| formula | space group | functional | DOS(EF) [per eV per atom] |
|---|---|---|---|
| K₃LiMn₂Cl₉ | P3̄m1, No. 164 | r2SCAN+U | 0.14 |